the reaction CH3I* → CH3* + I* on Ni/Si-terminated NiSi(111) by harmonic transition-state theory on optB88-vdW//rev-vdW-DF2 (remark: the same calculation in rev-vdW-DF2 missed its lab check on barriers) → log10 of the forward rate constant in s⁻¹ (200 °C) 6.1, log10 of the forward rate constant in s⁻¹ (300 °C) 7.2, log10 of the forward rate constant in s⁻¹ (400 °C) 8.0, log10 of the backward rate constant in s⁻¹ (300 °C, per site at unit coverages) -11.6, log10 of the reaction probability per collision from the gas (300 °C) -2.5
the reaction ScCp2* + AlH3Cl* → ScHCp2* + AlH2Cl* on Al/Sc-terminated Al3Sc(111) by harmonic transition-state theory on RPBE//rev-vdW-DF2 (remark: only an estimate, as no saddle converged) → log10 of the forward rate constant in s⁻¹ (200 °C, per site at unit coverages) 10.6, log10 of the forward rate constant in s⁻¹ (300 °C, per site at unit coverages) 10.9, log10 of the forward rate constant in s⁻¹ (400 °C, per site at unit coverages) 11.1, log10 of the backward rate constant in s⁻¹ (300 °C, per site at unit coverages) 7.9
the reaction CH3N* → CH2N* + H* on Si-terminated tetragonal WSi2(112) by harmonic transition-state theory on rev-vdW-DF2 (remark: this method missed its lab check on barriers; the surface itself rearranges) → log10 of the forward rate constant in s⁻¹ (200 °C) -0.3, log10 of the forward rate constant in s⁻¹ (300 °C) 2.1, log10 of the forward rate constant in s⁻¹ (400 °C) 3.7, log10 of the backward rate constant in s⁻¹ (300 °C, per site at unit coverages) 1.9
SiHCl₂* dissociation to SiCl₂* + H* at the (111) surface of iridium by harmonic transition-state theory on r2SCAN+rVV10//rev-vdW-DF2 (remark: the same calculation in rev-vdW-DF2 missed its lab check on barriers; the saddle is mainly another motion than the bond's breaking) → log10 of the forward rate constant in s⁻¹ (200 °C) 11.3, log10 of the forward rate constant in s⁻¹ (300 °C) 11.5, log10 of the forward rate constant in s⁻¹ (400 °C) 11.6, log10 of the backward rate constant in s⁻¹ (300 °C, per site at unit coverages) 2.1
the reaction Rh(CH3CH(CH2)CH3)Cl2* + H* → RhCl2* + CH3CH(CH3)CH3* on Al/Rh-terminated RhAl(110) by harmonic transition-state theory on RPBE//rev-vdW-DF2 → log10 of the forward rate constant in s⁻¹ (200 °C, per site at unit coverages) 4.8, log10 of the forward rate constant in s⁻¹ (300 °C, per site at unit coverages) 6.4, log10 of the forward rate constant in s⁻¹ (400 °C, per site at unit coverages) 7.5, log10 of the backward rate constant in s⁻¹ (300 °C, per site at unit coverages) -0.2
the reaction AlHI2* → AlHI* + I* on Al-terminated γ-TiAl(110) by harmonic transition-state theory on r2SCAN+rVV10//rev-vdW-DF2 (remark: the same calculation in rev-vdW-DF2 missed its lab check on barriers; the slab's lower magnetic state isn't used) → log10 of the forward rate constant in s⁻¹ (200 °C) 9.7, log10 of the forward rate constant in s⁻¹ (300 °C) 10.2, log10 of the forward rate constant in s⁻¹ (400 °C) 10.5, log10 of the backward rate constant in s⁻¹ (300 °C, per site at unit coverages) 12.2, log10 of the reaction probability per collision from the gas (300 °C) 0.0
CH₂CNH* → CH₂CN* + H* on the Al-terminated RuAl(100) surface by harmonic transition-state theory on r2SCAN+rVV10//rev-vdW-DF2 (remark: the same calculation in rev-vdW-DF2 missed its lab check on barriers) → log10 of the forward rate constant in s⁻¹ (200 °C) -3.4, log10 of the forward rate constant in s⁻¹ (300 °C) -0.4, log10 of the forward rate constant in s⁻¹ (400 °C) 1.8, log10 of the backward rate constant in s⁻¹ (300 °C, per site at unit coverages) 0.1, log10 of the reaction probability per collision from the gas (300 °C) 0.0
the reaction HCl* → Cl* + H* on Al/Ni-terminated NiAl(110) by harmonic transition-state theory on RPBE//rev-vdW-DF2 → log10 of the forward rate constant in s⁻¹ (200 °C) 10.0, log10 of the forward rate constant in s⁻¹ (300 °C) 10.4, log10 of the forward rate constant in s⁻¹ (400 °C) 10.7, log10 of the backward rate constant in s⁻¹ (300 °C, per site at unit coverages) 5.1, log10 of the reaction probability per collision from the gas (300 °C) -3.6
Si₂H₆* → SiH₃SiH₂* + H* on Si-terminated CoSi₂(111) with 16.1 Si/nm² preadsorbed, 1.12 nm² cell by harmonic transition-state theory on r2SCAN+rVV10//rev-vdW-DF2 (remark: the same calculation in rev-vdW-DF2 missed its lab check on clean surfaces' barriers) → log10 of the forward rate constant in s⁻¹ (200 °C) 7.8, log10 of the forward rate constant in s⁻¹ (300 °C) 8.6, log10 of the forward rate constant in s⁻¹ (400 °C) 9.1, log10 of the backward rate constant in s⁻¹ (300 °C, per site at unit coverages) -0.8, log10 of the reaction probability per collision from the gas (300 °C) -3.7
surface decomposition of SiHF₃* to SiHF₂* + F* on the Si termination of tetragonal-phase MoSi₂(112) by harmonic transition-state theory on optB88-vdW//rev-vdW-DF2 (remark: the same calculation in rev-vdW-DF2 missed its lab check on barriers) → log10 of the forward rate constant in s⁻¹ (200 °C) 2.8, log10 of the forward rate constant in s⁻¹ (300 °C) 4.3, log10 of the forward rate constant in s⁻¹ (400 °C) 5.4, log10 of the backward rate constant in s⁻¹ (300 °C, per site at unit coverages) -2.2, log10 of the reaction probability per collision from the gas (300 °C) -8.5
dissociation step *Mo(C₂H₅)I₃ → *MoI₃ + *C₂H₅ on the (110) facet of Mo by harmonic transition-state theory on r2SCAN+rVV10//rev-vdW-DF2 (remark: the same calculation in rev-vdW-DF2 missed its lab check on barriers; the barrier may be too low, as DFT didn't follow the whole path) → log10 of the forward rate constant in s⁻¹ (200 °C) 9.6, log10 of the forward rate constant in s⁻¹ (300 °C) 10.1, log10 of the forward rate constant in s⁻¹ (400 °C) 10.5
dissociation of adsorbed CCCCC into adsorbed CCC and adsorbed C2 on the Ru/Si-terminated (110) surface of CsCl-type RuSi by harmonic transition-state theory on optB88-vdW//rev-vdW-DF2 (remark: the same calculation in rev-vdW-DF2 missed its lab check on barriers; the surface itself rearranges) → log10 of the forward rate constant in s⁻¹ (200 °C) -2.2, log10 of the forward rate constant in s⁻¹ (300 °C) 0.3, log10 of the forward rate constant in s⁻¹ (400 °C) 2.1, log10 of the backward rate constant in s⁻¹ (300 °C, per site at unit coverages) 3.4
reaction chd* → cyclo[CH2CHCHCHCHCH]* + H* on Mo/N-terminated β-Mo2N(001), chd: 1,3-cyclohexadiene by harmonic transition-state theory on r2SCAN+rVV10//rev-vdW-DF2 (remark: the same calculation in rev-vdW-DF2 missed its lab check on barriers) → log10 of the forward rate constant in s⁻¹ (200 °C) 8.0, log10 of the forward rate constant in s⁻¹ (300 °C) 9.0, log10 of the forward rate constant in s⁻¹ (400 °C) 9.7, log10 of the backward rate constant in s⁻¹ (300 °C, per site at unit coverages) 4.7, log10 of the reaction probability per collision from the gas (300 °C) 0.0
SiBr₂* → SiBr* + Br* on the Si-terminated NbSi₂(101̄2) surface by harmonic transition-state theory on RPBE//rev-vdW-DF2 → log10 of the forward rate constant in s⁻¹ (200 °C) 11.1, log10 of the forward rate constant in s⁻¹ (300 °C) 11.3, log10 of the forward rate constant in s⁻¹ (400 °C) 11.5, log10 of the backward rate constant in s⁻¹ (300 °C, per site at unit coverages) 3.4, log10 of the reaction probability per collision from the gas (300 °C) 0.0
the reaction cyclo[C(C(CH)(CH3))CHCHC(CH3)CHCH]* → cyclo[C(C(CH)(CH3))CHCHC(CH2)CHCH]* + H* on Ru(10-11) by harmonic transition-state theory on r2SCAN+rVV10//rev-vdW-DF2 (remark: the same calculation in rev-vdW-DF2 missed its lab check on barriers) → log10 of the forward rate constant in s⁻¹ (200 °C) 13.0, log10 of the forward rate constant in s⁻¹ (300 °C) 13.1, log10 of the forward rate constant in s⁻¹ (400 °C) 13.1, log10 of the backward rate constant in s⁻¹ (300 °C, per site at unit coverages) 6.0
the reaction CH3NC* → CH2NC* + H* on Co(0001) by harmonic transition-state theory on rev-vdW-DF2 (remark: this method missed its lab check on barriers) → log10 of the forward rate constant in s⁻¹ (200 °C) 2.4, log10 of the forward rate constant in s⁻¹ (300 °C) 4.0, log10 of the forward rate constant in s⁻¹ (400 °C) 5.1, log10 of the backward rate constant in s⁻¹ (300 °C, per site at unit coverages) 7.3
cyclo[CCCHCHCHCH]* + O* → cyclo[CCCCHCHCH]* + OH* on Rh(211) by harmonic transition-state theory on RPBE//rev-vdW-DF2 → log10 of the forward rate constant in s⁻¹ (200 °C, per site at unit coverages) -1.6, log10 of the forward rate constant in s⁻¹ (300 °C, per site at unit coverages) 1.1, log10 of the forward rate constant in s⁻¹ (400 °C, per site at unit coverages) 3.0, log10 of the backward rate constant in s⁻¹ (300 °C, per site at unit coverages) -0.4
dissociation of cyclo[CCH₂CH₂CHCHCHCH₂CH]* into cyclo[CCH₂CHCHCHCHCH₂CH]* and H* on the Al-terminated (001) slab of θ-CuAl₂ by harmonic transition-state theory on optB88-vdW//rev-vdW-DF2 (remark: the same calculation in rev-vdW-DF2 missed its lab check on barriers) → log10 of the forward rate constant in s⁻¹ (200 °C) 1.6, log10 of the forward rate constant in s⁻¹ (300 °C) 3.7, log10 of the forward rate constant in s⁻¹ (400 °C) 5.1, log10 of the backward rate constant in s⁻¹ (300 °C, per site at unit coverages) 6.6
the reaction Ta((CH3)3CN)* → Ta(CH3C(CH2)(CH3)N)* + H* on Si-terminated TaSi2(10-12) by harmonic transition-state theory on optB88-vdW//rev-vdW-DF2 (remark: the same calculation in rev-vdW-DF2 missed its lab check on barriers; the barrier may be too low, as DFT didn't follow the whole path) → log10 of the forward rate constant in s⁻¹ (200 °C) 3.7, log10 of the forward rate constant in s⁻¹ (300 °C) 5.4, log10 of the forward rate constant in s⁻¹ (400 °C) 6.5, log10 of the backward rate constant in s⁻¹ (300 °C, per site at unit coverages) 3.9
the reaction SiH3CH2CHCH2* → SiH2CH2CHCH2* + H* on Si-terminated NiSi2(111) by harmonic transition-state theory on optB88-vdW//rev-vdW-DF2 (remark: the same calculation in rev-vdW-DF2 missed its lab check on barriers) → log10 of the forward rate constant in s⁻¹ (200 °C) 4.1, log10 of the forward rate constant in s⁻¹ (300 °C) 5.5, log10 of the forward rate constant in s⁻¹ (400 °C) 6.4, log10 of the backward rate constant in s⁻¹ (300 °C, per site at unit coverages) 0.7, log10 of the reaction probability per collision from the gas (300 °C) -3.5
BH₂Cl* dissociation to BH₂* + Cl* at the (111) surface of copper by harmonic transition-state theory on optB88-vdW//rev-vdW-DF2 (remark: the same calculation in rev-vdW-DF2 missed its lab check on barriers) → log10 of the forward rate constant in s⁻¹ (200 °C) 9.9, log10 of the forward rate constant in s⁻¹ (300 °C) 10.4, log10 of the forward rate constant in s⁻¹ (400 °C) 10.8, log10 of the backward rate constant in s⁻¹ (300 °C, per site at unit coverages) 10.6, log10 of the reaction probability per collision from the gas (300 °C) 0.0
C₂H₆* dissociation to 2 CH₃* on the Al termination of Al₃Ta(110) by harmonic transition-state theory on optB88-vdW//rev-vdW-DF2 (remark: the same calculation in rev-vdW-DF2 missed its lab check on barriers) → log10 of the forward rate constant in s⁻¹ (200 °C) -14.8, log10 of the forward rate constant in s⁻¹ (300 °C) -10.2, log10 of the forward rate constant in s⁻¹ (400 °C) -6.9, log10 of the backward rate constant in s⁻¹ (300 °C, per site at unit coverages) -10.7, log10 of the reaction probability per collision from the gas (300 °C) -21.9
reaction Si2* → 2 Si* on Co/Si-terminated CoSi(100) by harmonic transition-state theory on RPBE//rev-vdW-DF2 (remark: the saddle has no imaginary mode on a rigid slab) → log10 of the forward rate constant in s⁻¹ (200 °C) 9.5, log10 of the forward rate constant in s⁻¹ (300 °C) 10.1, log10 of the forward rate constant in s⁻¹ (400 °C) 10.5, log10 of the backward rate constant in s⁻¹ (300 °C, per site at unit coverages) 12.9
surface step CH₃C(O)CHC(CH₂)O* + O* → CH₂C(O)CHC(CH₂)O* + OH* on the (111) face of nickel by harmonic transition-state theory on RPBE//rev-vdW-DF2 (remark: the barrier may be too low, as DFT didn't follow the whole path) → log10 of the forward rate constant in s⁻¹ (200 °C, per site at unit coverages) 3.8, log10 of the forward rate constant in s⁻¹ (300 °C, per site at unit coverages) 5.4, log10 of the forward rate constant in s⁻¹ (400 °C, per site at unit coverages) 6.5, log10 of the backward rate constant in s⁻¹ (300 °C, per site at unit coverages) 9.3
the reaction CH3* → CH2* + H* on Si/Ti-terminated C54-TiSi2(131) (axes a < b < c) by harmonic transition-state theory on RPBE//rev-vdW-DF2 → log10 of the forward rate constant in s⁻¹ (200 °C) 4.5, log10 of the forward rate constant in s⁻¹ (300 °C) 5.9, log10 of the forward rate constant in s⁻¹ (400 °C) 6.9, log10 of the backward rate constant in s⁻¹ (300 °C, per site at unit coverages) 6.6
surface reaction C₂H₅(a) → C₂H₄(a) + H(a) on the N termination of ε-TaN(101̄1) by harmonic transition-state theory on r2SCAN+rVV10//rev-vdW-DF2 (remark: the same calculation in rev-vdW-DF2 missed its lab check on barriers) → log10 of the forward rate constant in s⁻¹ (200 °C) 9.4, log10 of the forward rate constant in s⁻¹ (300 °C) 10.1, log10 of the forward rate constant in s⁻¹ (400 °C) 10.6, log10 of the backward rate constant in s⁻¹ (300 °C, per site at unit coverages) 1.6
SiH₂N(CH₃)₂* → N(CH₃)₂* + SiH₂* over the Si-terminated (011) facet of PtSi (b < a < c) by harmonic transition-state theory on optB88-vdW//rev-vdW-DF2 (remark: the same calculation in rev-vdW-DF2 missed its lab check on barriers) → log10 of the forward rate constant in s⁻¹ (200 °C) 7.9, log10 of the forward rate constant in s⁻¹ (300 °C) 8.9, log10 of the forward rate constant in s⁻¹ (400 °C) 9.6, log10 of the backward rate constant in s⁻¹ (300 °C, per site at unit coverages) 8.1
reaction Ti(N(CH3)2)2(CH3)Cl* → Ti(N(CH3)2)2Cl* + CH3* on Al-terminated Al3Ti(110) by harmonic transition-state theory on RPBE//rev-vdW-DF2 → log10 of the forward rate constant in s⁻¹ (200 °C) 10.0, log10 of the forward rate constant in s⁻¹ (300 °C) 10.6, log10 of the forward rate constant in s⁻¹ (400 °C) 11.0, log10 of the backward rate constant in s⁻¹ (300 °C, per site at unit coverages) 3.2
reaction SiF₃N(CH₃)₂* → N(CH₃)₂* + SiF₃* on Si-terminated MnP-type RhSi(011) (axes b < a < c) by harmonic transition-state theory on optB88-vdW//rev-vdW-DF2 (remark: the same calculation in rev-vdW-DF2 missed its lab check on barriers) → log10 of the forward rate constant in s⁻¹ (200 °C) 9.8, log10 of the forward rate constant in s⁻¹ (300 °C) 10.2, log10 of the forward rate constant in s⁻¹ (400 °C) 10.5, log10 of the backward rate constant in s⁻¹ (300 °C, per site at unit coverages) 3.5, log10 of the reaction probability per collision from the gas (300 °C) -0.4
reaction CH2CH* → CH2C* + H* on Si-terminated ZrSi2(021) (axes c < a < b) by harmonic transition-state theory on r2SCAN+rVV10//rev-vdW-DF2 (remark: the same calculation in rev-vdW-DF2 missed its lab check on barriers) → log10 of the forward rate constant in s⁻¹ (200 °C) 3.8, log10 of the forward rate constant in s⁻¹ (300 °C) 5.4, log10 of the forward rate constant in s⁻¹ (400 °C) 6.5, log10 of the backward rate constant in s⁻¹ (300 °C, per site at unit coverages) 7.3